Calculated properties

single-silanol-terminated (101) surface of α-cristobalite SiO₂ with a hydroxyl density of 4.9 nm⁻², etch step (*NH)2(*O)SiF + HF(g) + HF(g) → (*NH)2SiF2 + *OH + HF(g) (HF breaking the Si-O back bond, with a second HF as the proton's relay; NH in place of two of the site's O neighbours), A_cell = 1.63 nm² / HSE06-D3(BJ)//r2SCAN+rVV10 with a ωB97M-V cluster correction (remark: not checked against measurements) / combined adsorption energy E_ads of both molecules in the pre-reaction complex (negative if favourable) -1.32 eV / relative energy of the separated products (separated reactants = 0) -0.01 eV / energy of reaction from infinitely separated reactants to surface-bound products prior to desorption -0.49 eV
(0001) surface of β-Si₃N₄ covered with NH₂ (6.0 nm⁻²) and NH (6.0 nm⁻²), reaction N-Ti(NMe2)3* + NH3 + NH3 → N-Ti(NH2)(NMe2)2* + HNMe2 + NH3 (co-reactant's ligand exchange; following N-H* + Ti(NMe2)4 → N-Ti(NMe2)3* + HNMe2; the grafted Ti is bonded to one NH of the surface), A_cell = 1.50 nm² / RPBE//r2SCAN+rVV10 (remark: not checked against measurements) / E_ads of both molecules co-adsorbed before reaction, negative when bound 0.26 eV / ΔE from infinitely separated reactants to infinitely separated products -0.35 eV / overall reaction energy at the most favourable site found (isolated reactants → isolated products) -0.40 eV / net energy change for adsorption plus surface reaction, starting from separated reactants and excluding product desorption 0.82 eV / E_des, both gas-phase products -1.18 eV